Within HSE06, SnCr$_2$Ag$_2$S$_6$ (C2/m, no. 12) is found to have a magnetic moment per atom of 0.5 Bohr magnetons per atom.
When Co2Ta (P63/mmc) is measured, a = 4.797, c = 7.827 Å (α, MgZn2 type, X-ray diffraction). C14 Co$_2$Ta was studied in r2SCAN, where its unit-cell edge length a equals 4.784 Å and its c equals 7.765 Å.
Ni$_2$Pd$_2$Fe$_3$ (P$\bar{1}$, no. 2) was studied in HSE06 (remark: doubtful: the cells may be in different spin or electronic states, so their differences needn't come from the stated change), where its near-Fermi-level density of states (DOS, window half-width ≈ 0.4 eV) equals 0.392 states/eV per atom, its spin polarization P close to the Fermi level equals -47.05 % and its maximum local spin moment equals 3.338 μ_B.
Within HISS, the (100) face of ordered Sc$_{0.2}$In$_{0.6}$Ga$_{0.2}$N (Imm2, no. 44) (6.9 Å thick layer) (remark: doubtful: it includes the strain energy of another functional's geometry) is found to have a γ$_{surf}$ of 1.6 J/m2.
Si$_{\mathrm{Fe}}$ (next to 8 Fe) in D03 GaFe$_3$ (Fm$\bar{3}$m, no. 225) (dopant: Si, 16.7%) was studied in r2SCAN, where its near-Fermi-level density of states (DOS, window half-width ≈ 0.4 eV) equals 0.820 states/eV per atom, its spin polarization P close to the Fermi level equals -46.20 %, its net spin magnetisation per cell equals 9.925 μ_B and its maximum local spin moment equals 2.650 μ_B.
Within r2SCAN, Cl$_{\mathrm{S}}$ (site 1 of 3) in γ-Li$_3$PS$_4$ (1 out of 16) is found to have a net spin magnetisation per cell of 1 μ_B and a maximum local spin moment of 0.278 μ_B.
Within PBEsol, RhAgRb$_2$Cl$_6$ (Fm$\bar{3}$m, no. 225) is found to have a K$_0$ of 40 GPa.
Pt substituting for Ir (site 2 of 2) in SrIr2P2 (P32) (1 in 18) was studied in PBEsol, where its substitution energy equals 0.3 eV.
Within r2SCAN, C$_{\mathrm{Mo}}^{×}$ in MoSiC$_2$ (R3m, no. 160) (supercell size: 28 atoms, reference: pure elements) is found to have an energy of formation of 1.9 eV.
Within r2SCAN, the (010) face of Rh$_5$Cr (Cmmm, no. 65) (16.8 Å thick layer) is found to have a computed E$_{gap}$ of 0.0 eV.
Within WC, Fe$_{\mathrm{Ni}}$ (5-fold site) in Ni$_3$MnSr$_2$Ge$_4$ (C222, no. 21) (1 out of 9) is found to have a near-Fermi-level density of states (DOS, window half-width ≈ 0.4 eV) of 0.665 states/eV per atom, a spin polarization P close to the Fermi level of -5.42 %, a net spin magnetisation per cell of 11.11 μ_B and a maximum local spin moment of 3.208 μ_B.
Within LDA, the (101) face of VTi$_4$Ge$_3$ (I4/mcm, no. 140) (11.1 Å thick layer) is found to have a computed E$_{gap}$ of 0.0 eV.
ordered LaSe$_{0.5}$S$_{0.5}$Te$_2$ (Pm, no. 6) was studied in rev-vdW-DF2, where its atomic volume equals 29 Å³ per atom.
Within r2SCAN+rVV10, Pd substituting for Ru (site 3 of 3) in Ca2Ru3CoB4 (P-4m2) (1 in 12) is found to have a near-Fermi-level density of states (DOS, window half-width ≈ 0.4 eV) of 0.401 states/eV per atom.
F substituting for S (next to 3 Cr) in SrCuCrS3 (P21/m) (8.33% F) was studied in PBEsol+DMFT, where its largest screened d-shell local moment in the paramagnetic phase equals 3.671 μ_B and its maximum instantaneous local moment of a d shell equals 3.817 μ_B.
The (001) surface of Zn2ZrF8 (C2/m) (8.5 Å film) was studied in r2SCAN, where its γ$_{surf}$ equals 0.2 J/m2.